First-principles data

compound & symmetry & functional & formation energy [eV atom⁻¹] \\
\hline
Lu$_2$(CN$_2$)$_3$ (lutetium carbodiimide) & #12 & r²SCAN & -0.85 \\
B$_3$AsP$_2$ & #9 & r²SCAN & -0.35 \\
GaSbO4 & I41md & r²SCAN+rVV10 & -1.86 \\
Al$_3$BiTe$_6$ & #162 & r²SCAN+rVV10 & -0.41 \\